DFT results

Rb4BeP2 (R-3m), (11-20) surface, 5.7 Å film | HSE06 | computed minimum direct band gap: 0.893 eV